First-principles data

BiLiO3(11-20) surface (space group R-3c), 10.9-Å-thick slab | TPSS | ionisation energy 7.4 eV
BiBaO2Br(100) surface (space group I4mm), 4.1-Å-thick slab | PBE+D3(BJ) | ionisation energy 5.3 eV
Mo2W2SeS3Te4, 2D form | DFT-PBE (remark: doubtful) | ionisation energy 5.7 eV
Sb2SSeTe (space group Pm), 2D form, number of layers: 1 | PBE+D3(BJ) (remark: doubtful) | ionisation energy 5.1 eV